Calculated properties

non-crystalline In-Zn oxide of metal composition In:Zn = 1:5, Zn atom (bonded to 4 O; 3.47 Å from the defect) at interstitial H (charge -1; as H on metal; nearest metals Zn at 1.6 Å, Zn at 1.6 Å, Zn at 2.6 Å, Zn at 2.7 Å and Zn at 2.9 Å) / r2SCAN meta-GGA (remark: not checked against measurements; a learned potential made the glass; the structure isn't a minimum in HSE06; usually not the lowest form at this charge; includes a lasting rearrangement of the glass; without the cell's charged background, about 0.2 eV higher per unit of positive charge; with the core hole its sign may differ) / Zn 1s binding energy shift in the initial-state approximation, relative to the Zn mean in the pristine film: 0.07 eV / initial-state zinc 1s core-electron binding energy minus that of the same atom without the defect: -0.01 eV
aqueous cleavage of the Si-O bond of SiH2(SiH3)-OH (a cluster model of silicon) by water (helped by H3PO4), 1 M etchant, 3 more waters treated explicitly, associative channel / B3LYP-D4/C-PCM (remark: this method missed its lab check) / Gibbs free energy at 25 °C of the upper point relative to the lower point (points taken from the ωB97M-V barrier): 59.3 kJ mol⁻¹